{"compound": "amorphous AlHfOxNy (Al:Hf = 73:27, O:N = 53:47)", "method": "r2SCAN", "remark": "a learned potential made the glass", "static relative permittivity εr": 13.7}
{"compound": "amorphous Al57Mg33Lu10 oxide", "method": "r2SCAN", "remark": "a learned potential made the glass", "static relative permittivity εr": 10.0}
{"compound": "amorphous Si50Ge25Zn25 oxide", "method": "r2SCAN", "remark": "a learned potential made the glass", "static relative permittivity εr": 6.01}
{"compound": "amorphous Sn0.45Ge0.26In0.18Ga0.11O1.855", "method": "r2SCAN", "remark": "a learned potential made the glass", "static relative permittivity εr": 14.0}
{"compound": "amorphous AlSrOxNy (Al:Sr = 64:36, O:N = 79:21)", "method": "r2SCAN", "remark": "a learned potential made the glass", "static relative permittivity εr": 10.5}
{"compound": "amorphous In47Zn31Si16Sn6 oxide", "method": "r2SCAN", "remark": "a learned potential made the glass", "static relative permittivity εr": 12.8}
{"compound": "amorphous Y59Sr27La14 oxide", "method": "r2SCAN", "remark": "a learned potential made the glass", "static relative permittivity εr": 17.1}
{"compound": "amorphous Hf0.53Ta0.47O2.235", "method": "r2SCAN", "remark": "a learned potential made the glass", "static relative permittivity εr": 19.4}
{"compound": "amorphous Sn0.6Ga0.28In0.12O1.8", "method": "r2SCAN", "remark": "a learned potential made the glass", "static relative permittivity εr": 13.9}
{"compound": "amorphous B-Si-H (35 at.% Si and 16 at.% H, balance B, 2.037 g/cc)", "method": "r2SCAN", "remark": "a learned potential made the glass", "static relative permittivity εr": 13.2}
{"compound": "amorphous Hf0.38Al0.29Zr0.25Lu0.08O1.815", "method": "r2SCAN", "remark": "a learned potential made the glass", "static relative permittivity εr": 18.0}
{"compound": "amorphous In0.57Ga0.28Sn0.15O1.57", "method": "r2SCAN", "remark": "a learned potential made the glass", "static relative permittivity εr": 14.7}